DFT results

According to PBE, trigonal TaSiC2 in P3m1 has a formation energy from the elements of 0.00 eV atom⁻¹.
According to PBE, orthorhombic ordered In0.5Ga0.5As0.5Sb0.5 in Pmm2 (remark: doubtful: it includes the strain energy of another functional's geometry) has a formation energy from the elements of -0.18 eV atom⁻¹.
At the MACE-MPA-0+D3(BJ) (machine-learned potential) level, monoclinic NaP2SbSe6 in C2 shows a formation energy from the elements of -0.35 eV atom⁻¹.
According to PBEsol, tetragonal GeBiGaSe4 in I-4m2 has a formation energy from the elements of -0.22 eV atom⁻¹.
According to LDA, rhombohedral ordered In0.75Al0.25Sb0.5As0.5 in R3m (remark: doubtful: it includes the strain energy of another functional's geometry) has a formation energy from the elements of -0.12 eV atom⁻¹.
At the optB88-vdW level, orthorhombic HfMnCo in Imma (remark: not the ground state; doubtful: it includes the strain energy of another functional's geometry) shows a formation energy from the elements of -0.34 eV atom⁻¹.
At the SevenNet-0 (machine-learned potential) level, trigonal FeCo4Ni in P3m1 shows a formation energy from the elements of 0.05 eV atom⁻¹.
At the SevenNet-0 (machine-learned potential) level, ZrHfO4 in C2 shows a formation energy from the elements of -3.18 eV atom⁻¹.
According to SevenNet-l3i5 (machine-learned potential), hexagonal W2TaN3 in P-6m2 has a formation energy from the elements of -0.44 eV atom⁻¹.
According to PET-MAD-S 1.6+D3(BJ) (machine-learned potential), trigonal ordered In0.125Ga0.875P in P3m1 has a formation energy from the elements of -0.47 eV atom⁻¹.
At the PBE level, orthorhombic Sc3NiB4 in Immm shows a formation energy from the elements of -0.29 eV atom⁻¹.
According to r2SCAN, orthorhombic HfCoNiSi2 in Cmme (remark: doubtful: it includes the strain energy of another functional's geometry) has a formation energy from the elements of -0.72 eV atom⁻¹.
According to r2SCAN+rVV10, tetragonal Ba2ZrTaO6 in P4/mmm (remark: doubtful: it includes the strain energy of another functional's geometry) has a formation energy from the elements of -3.48 eV atom⁻¹.
According to PW91, Hf2TiO6 in P-3m1 (remark: doubtful: it includes the strain energy of another functional's geometry) has a formation energy from the elements of -3.32 eV atom⁻¹.
At the PBE+D3 level, cubic caesium germanium iodide shows a formation energy from the elements of -1.15 eV atom⁻¹.
According to r2SCAN, trigonal Ge2As2Te5 in P3m1 (P3m1 atomic arrangement with 29% mixed pairs) (remark: doubtful: it includes the strain energy of another functional's geometry) has a formation energy from the elements of 0.00 eV atom⁻¹.
According to PBE, NbTe4 in P4/mcc has a formation energy from the elements of -0.32 eV atom⁻¹.
According to PBE+D3(BJ), trigonal ordered W0.5Mo0.5Se2 in P-3m1 has a formation energy from the elements of -0.62 eV atom⁻¹.
At the MACE-MPA-0 (machine-learned potential) level, rhombohedral Ga6O in R-3m shows a formation energy from the elements of -0.41 eV atom⁻¹.
At the PBE level, CsCl-type TaW shows a formation energy from the elements of -0.09 eV atom⁻¹.
According to PET-MAD-S 1.6 (machine-learned potential), triclinic ordered Sc0.25In0.25Al0.5N in P1 (P1 atomic arrangement with 67% mixed pairs) has a formation energy from the elements of -1.27 eV atom⁻¹.
According to PET-OMat-S (machine-learned potential), rhombohedral ordered CdS0.6Se0.2Te0.2 in R3m has a formation energy from the elements of -0.58 eV atom⁻¹.
At the SCAN level, an ultrathin sheet of GaGe2SbS5 (remark: doubtful: it includes the strain energy of another functional's geometry) shows a formation energy from the elements of -0.30 eV atom⁻¹.
According to r2SCAN, rhombohedral ScTaC2 in R-3m (remark: doubtful: it includes the strain energy of another functional's geometry) has a formation energy from the elements of -0.87 eV atom⁻¹.